Simulation summary

| Formula | Case | Functional | Remark | Result |
|---|---|---|---|---|
| amorphous multicomponent oxide with In, Ga and Zn cations in a mole ratio of 1:1:4 | Zn atom (bonded to 5 O at 2.00 to 2.24 Å), defect-free, quenched sample 1 | r²SCAN with semicore states | such values missed their lab check; a learned potential made the glass | zinc-67 quadrupolar coupling C_Q 14.2 MHz |
| InGaZnO4 in the amorphous state | Zn atom (neighbours O at 1.88, 1.91, 1.98 and 2.06 Å; nearest metal In at 2.92 Å; 2.21 Å from the defect) at interstitial H (charge +1; as a hydroxyl; nearest metals Zn at 2.2 Å, In at 2.5 Å, In at 2.6 Å, Ga at 2.6 Å and In at 2.7 Å) | DFT-r2SCAN | such values missed their lab check; a learned potential made the glass | zinc-67 quadrupolar coupling C_Q -26.3 MHz; EFG asymmetry parameter η 0.65 |